| compound | symmetry | theory | result |
|---|---|---|---|
| Ba$_2$SrGe$_2$ | C2/c, #15 | r²SCAN | nearest neighbours (Ge–Ge) 2.60 Å; nearest neighbours (Sr–Ge) 3.15 Å; nearest neighbours (Ba–Ge) 3.35 Å |
| C$_{10}$H$_{21}$Cl$_2$N$_3$OPt | P$\bar{1}$, #2 | r2SCAN+rVV10 | nearest neighbours (N–H) 1.03 Å; nearest neighbours (H–C) 1.09 Å; nearest neighbours (C–O) 1.24 Å; nearest neighbours (N–C) 1.33 Å; nearest neighbours (N–Pt) 2.03 Å; nearest neighbours (Pt–Cl) 2.32 Å |
| Hf$_6$RhGa$_2$ | P$\bar{6}$2m, #189 | r²SCAN | nearest neighbours (Hf–Rh) 2.64 Å; nearest neighbours (Hf–Ga) 2.91 Å |
| NbRh$_6$In$_5$ | Cmmm, #65 | r²SCAN | nearest neighbours (Nb–Rh) 2.72 Å; nearest neighbours (Rh–In) 2.73 Å |
| Ag(C4H4N2)(NO2) | C2/c | r2SCAN+rVV10 | nearest neighbours (C–H) 1.08 Å; nearest neighbours (O–N) 1.25 Å; nearest neighbours (C–N) 1.33 Å; nearest neighbours (Ag–N) 2.26 Å |
| Sr$_3$Co$_2$Ge$_7$ | Cmmm, #65 | r²SCAN | nearest neighbours (Co–Ge) 2.34 Å; nearest neighbours (Sr–Ge) 3.08 Å |
| TaRh$_8$ | I4/mmm, #139 | r²SCAN | nearest neighbours (Rh–Rh) 2.68 Å; nearest neighbours (Ta–Rh) 2.69 Å |
| Sr5InGa4 | P4/mmm | r²SCAN | nearest neighbours (Sr–Ga) 3.37 Å; nearest neighbours (Sr–In) 3.50 Å |
| Pt$_4$Cu | R$\bar{3}$m, #166 | r²SCAN | nearest neighbours (Pt–Cu) 2.62 Å; nearest neighbours (Pt–Pt) 2.74 Å |
| LiCm2HO3 | Immm | r²SCAN | nearest neighbours (Li–H) 1.73 Å; nearest neighbours (Li–O) 1.83 Å; nearest neighbours (Cm–O) 2.34 Å |
| RhPt$_9$Zn$_2$ | P4/mmm, #123 | r²SCAN | nearest neighbours (Pt–Zn) 2.74 Å; nearest neighbours (Pt–Pt) 2.75 Å; nearest neighbours (Rh–Pt) 2.76 Å |
| HfTiB4 | P6/mmm | r²SCAN | nearest neighbours (B–B) 1.78 Å; nearest neighbours (Ti–B) 2.39 Å; nearest neighbours (Hf–B) 2.50 Å |
| Rb$_3$NaAu$_2$Bi$_2$ | Pm, #6 | r2SCAN+rVV10 | nearest neighbours (Au–Bi) 2.73 Å; nearest neighbours (Na–Au) 3.34 Å; nearest neighbours (Rb–Au) 3.55 Å; nearest neighbours (Rb–Bi) 3.58 Å |
| Li$_4$CeSc$_3$Se$_8$ | R$\bar{3}$m, #166 | r²SCAN | nearest neighbours (Li–Se) 2.70 Å; nearest neighbours (Sc–Se) 2.74 Å; nearest neighbours (Ce–Se) 2.90 Å |
| La$_7$Ir$_5$In$_6$Ge$_3$ | P$\bar{6}$, #174 | r²SCAN | nearest neighbours (Ir–Ge) 2.51 Å; nearest neighbours (Ir–In) 2.78 Å; nearest neighbours (La–Ir) 3.02 Å; nearest neighbours (La–Ge) 3.15 Å |
| La$_3$Y$_2$Mg | P4/mmm, #123 | r²SCAN | nearest neighbours (La–Mg) 3.42 Å; nearest neighbours (La–Y) 3.66 Å |
| LuRuB$_4$ | Pbam, #55 | r²SCAN | nearest neighbours (B–B) 1.72 Å; nearest neighbours (Ru–B) 2.23 Å; nearest neighbours (Lu–B) 2.59 Å |
| RbTlThBr$_6$ | P$\bar{3}$1c, #163 | r2SCAN+rVV10 | nearest neighbours (Th–Br) 2.84 Å; nearest neighbours (Tl–Br) 3.30 Å; nearest neighbours (Rb–Br) 3.41 Å |
| Rb$_2$KMg$_2$H$_7$ | I4/mmm, #139 | r²SCAN | nearest neighbours (Mg–H) 1.98 Å; nearest neighbours (K–H) 2.84 Å; nearest neighbours (Rb–H) 2.89 Å |
| SrRhPt | Imma, #74 | r²SCAN | nearest neighbours (Rh–Rh) 2.73 Å; nearest neighbours (Pt–Pt) 2.74 Å; nearest neighbours (Sr–Pt) 3.20 Å |
| PrPmO$_2$S | P3m1, #156 | r²SCAN | nearest neighbours (Pm–O) 2.35 Å; nearest neighbours (Pr–O) 2.38 Å; nearest neighbours (Pm–S) 2.98 Å |
| C$_{18}$H$_{24}$Br$_4$I$_2$S$_8$ | C2/m, #12 | r2SCAN+rVV10 | nearest neighbours (C–H) 1.09 Å; nearest neighbours (C–C) 1.39 Å; nearest neighbours (C–S) 1.71 Å; nearest neighbours (I–Br) 2.71 Å |
| NiRhAl2 | P4/mmm | r²SCAN | nearest neighbours (Ni–Al) 2.50 Å; nearest neighbours (Rh–Al) 2.57 Å |
| SrMn2O4 | Pmmn | r2SCAN+U | nearest neighbours (Mn–O) 1.89 Å; nearest neighbours (Sr–O) 2.40 Å |